Computed values

- (010)-oriented Y2S2Se surface (space group No. 71), 10.7 Å thick film: DFT (PBEsol) calculated band gap 1.86 eV
- ordered FeAsSb0.5P0.5 (space group No. 12): MS0 calculated band gap 0.54 eV
- Cs2AgRhF6 (space group Fm-3m): hybrid DFT (HSE06) calculated band gap 3.69 eV
- ordered Li2BeSn0.75Ge0.25 (space group No. 215): DFT (PBEsol) calculated band gap 0.00 eV
- BaY2O4 (space group No. 227): hybrid DFT (HSE06) calculated band gap 4.84 eV
- Al3TeSe3 (space group No. 6): SG4 calculated band gap 0.00 eV
- TaAuAg, (110)-oriented film, thickness ≈ 8 Å, Cu substituted for the outermost Ag: hybrid DFT (HSE06) calculated band gap 0.00 eV
- (010)-oriented Cs2Cd2SPo2 surface (space group No. 12), 9.4 Å thick film: DFT (r2SCAN) calculated band gap 1.89 eV
- AgCuAsO4 (space group I-4): N12-SX calculated band gap 2.50 eV
- LaY5C3Se3 (space group No. 8): DFT (PBEsol) calculated band gap 0.00 eV
- (110)-oriented Mg3Zn2Sn surface (space group No. 123), 11.7 Å thick film: r2SCAN+SOC calculated band gap 0.00 eV
- (001)-oriented Mo3Zn2N surface (space group No. 213), 8.4 Å thick film: DFT (r2SCAN) calculated band gap 0.00 eV
- (010)-oriented Ca2AlGeAs surface (space group No. 11), 4.2 Å thick film: hybrid DFT (HSE06) calculated band gap 0.82 eV
- ThOPo (space group No. 129): HSE06+D3(BJ) calculated band gap 1.16 eV
- Zr3PtCu2Al3 (space group P-62m), (10-10) surface, 17.0 Å film: HSE12s calculated band gap 0.00 eV
- Nb2CoNi3 (space group No. 194): DFT (r2SCAN) calculated band gap 0.00 eV
- CaRhAsF (space group No. 129): PBEsol+DMFT calculated band gap 0.00 eV
- Hg2Zn3SeS2Te2 (space group Cm): DFT (r2SCAN) calculated band gap 0.39 eV
- (010)-oriented Zr2CrN3 surface (space group No. 71), 4.5 Å thick film: HISS calculated band gap 0.00 eV
- Zn5S2SeTe2 (space group I-4m2), (100) surface, 8.1 Å film: hybrid DFT (HSE06) calculated band gap 2.32 eV
- FeCuO3 (space group No. 148): r2SCAN+rVV10 (remark: not the ground state) calculated band gap 0.00 eV
- Ca2WO5 (space group No. 5): DFT-LDA calculated band gap 3.28 eV
- (11-20)-oriented CaCdPH surface (space group No. 186), 4.2 Å thick film: hybrid DFT (HSE06) calculated band gap 2.78 eV
- (101)-oriented RhCu surface (space group No. 141), 9.9 Å thick film: DFT-LDA calculated band gap 0.00 eV